compound	system	theory	remark	activation barrier (from the adsorbed state) [eV]	transition-state energy (relative to the separated reactants) [eV]
a-HfO2 (6.7 OH/nm²)	reaction C6H6N* + H2O → aniline + OH* at a full inhibitor layer of aniline (bound by aniline + OH* → C6H6N* + H2O; 4.2 per nm²), 1.19 nm² cell	optB88-vdW//r2SCAN+rVV10	r2SCAN+rVV10 missed its lab check on layers' densities and losses; a higher saddle may lie on the way; one patch of a glass that a learned potential made	0.61	-0.34
OH/NH-covered β-Si3N4(0001), with 6.0 OH nm⁻² and 6.0 NH nm⁻²	reaction O-H* + Ru(C6H6)(chd) → O-Ru(chd)(C6H6·H)* (Ru(C6H6)(chd) = (benzene)(1,3-cyclohexadiene)ruthenium), 1.50 nm² cell	ωB97M-V//r2SCAN+rVV10	r2SCAN+rVV10 missed its lab check on barriers; a lower path may exist; the slab has a lower form	1.85	0.98